First-principles data

tetragonal WTeO6 (P4/mmm); DFT-PBEsol (remark: without LO-TO splitting); ω_max(Γ): 995 cm⁻¹